According to WC, VRuS4 in No. 14 (P = 5 GPa) has a net moment of 0.49 μB/atom. At the r2SCAN+rVV10 level, ZnCdGeSiO6 in R3 (+2% uniaxial strain along [0001]) shows a theoretical smallest direct gap of 3.197 eV.